Calculated properties

AgZr4 (I4/mmm, No. 139)
functional: HSE06
calculated Eg: 0.00 eV

MgCdPt4Ga2 (Cmmm)
functional: HSE06
remark: doubtful: it includes the strain energy of another functional's geometry
mixing energy relative to MgPt2Ga and CdPt2Ga in the I4/mmm structure: 4.204 meV atom⁻¹

Al2W3Ti3C4 (P3m1, No. 156)
functional: PET-OMat-S (machine-learned potential)
elastic stiffness c44: 132.4 GPa
ν_VRH: 0.249

GaAg3Sr (I4mm, No. 107), (100) face, 9.4 Å slab
functional: HSE06
vacuum work function: 3.55 eV

CuRuCaSrO6 (R3, No. 146)
functional: TM
remark: doubtful: the cell isn't fully relaxed
average volume per atom: 11.7 Å^3/atom

Fe3B2 (P4/mbm, No. 127), (101) face, 3.8 Å slab
functional: r²SCAN
magnetic moment: 1.60 μB per atom

Cd5MgS6 (R3, No. 146), Sb atom occupying a S lattice site (site 4 of 4), 4.17% Sb doping
functional: HSE06
net spin magnetization integrated over the cell: 1 μ_B
highest spin magnetic moment among all atomic sites: 0.324 μ_B

Y5Au4Al (P4/mmm)
functional: PET-OMat-S (machine-learned potential)
bulk modulus: 76 GPa

NiTaSi (Pnma, No. 62), (100) face, 9.2 Å slab
functional: PBEsol
surface energy: 3.23 J/m^2

Ag2CdP2S6 (C2/c)
functional: r2SCAN+D4
conduction-band effective mass: 0.28 mₑ

NbTaTi10 (C2/m, No. 12)
functional: r²SCAN
average volume per atom: 17.5 Å^3/atom

Co12Mo2WTi (P-6m2, No. 187), Re atom occupying a Mo lattice site, 1/6 substitution
functional: r2SCAN+rVV10+SOC
mean density of states in a window of roughly ±0.4 eV centred on EF: 0.855 states/eV per atom

MoW2 (I4/mmm, No. 139), (001) face, 9.4 Å slab
functional: EAM (force field)
surface energy: 3.21 J/m^2

Ga4BAs3Sb2 (R3m, No. 160), neutral As vacancy (site 1 of 3), 40-atom supercell
functional: Hartree-Fock
remark: doubtful
net spin magnetization integrated over the cell: 0.500 μ_B
highest spin magnetic moment among all atomic sites: 0.268 μ_B

ilmenite magnesium metatitanate, As atom occupying a Ti lattice site, 1/8 substitution
functional: HSE12s
calculated largest Eg near the Fermi energy: 3.306 eV
calculated occupied-unoccupied gap: 1.350 eV
net spin magnetization integrated over the cell: 1 μ_B
highest spin magnetic moment among all atomic sites: 0.287 μ_B
measured: undoped MgTiO3 (R-3): band gap = 3.7 eV (298 K)

AlGa3Sr2 (P-6m2, No. 187), Si atom occupying a Ga lattice site (site 2 of 3), 1/12 substitution
functional: PET-OMat-S (machine-learned potential)
substitution energy: -0.13 eV